{"formula": "Rh(100) slab, initially bare, with S surface coverage of 7.0 atoms per square nanometre", "case": "cell area 1.15 nm²", "xc": "r²SCAN+rVV10", "remark": "from a provisional projection; its electronic state is in doubt; r2SCAN+rVV10's magnetism here may be an artefact", "mean S-Rh ICOHP (added S bonded to 4 Rh) [eV]": -2.78, "mean S-Rh bond order ICOBI (added S bonded to 4 Rh)": 0.44}